Simulation summary

HSE06 run on interstitial C near the interface of SiO2 on the polar faces of 4H-SiC (model 3), 1.9 Å into the 4H-SiC from interface 1, the Si face, (0001), of 4H-SiC against SiO2, bonded to 1 C + 2 Si at charge +2, bonded to 4 Si at charge -2 (remark: one site in one model; the defect moves or rebonds away from this site; its depth differs with its charge; this method missed its lab check) finished: thermodynamic transition level ε(+1/0) relative to the 4H-SiC valence band maximum = 1.18 eV, depth of the +1/0 charge transition level below the conduction band edge of 4H-SiC = 1.96 eV, (+1/0) charge transition level above the a-SiO₂ VBM = 3.65 eV, E_CBM(a-SiO₂) − ε(+1/0) = 3.82 eV, thermodynamic transition level ε(0/-1) relative to the 4H-SiC valence band maximum = 2.07 eV, depth of the 0/-1 charge transition level below the conduction band edge of 4H-SiC = 1.06 eV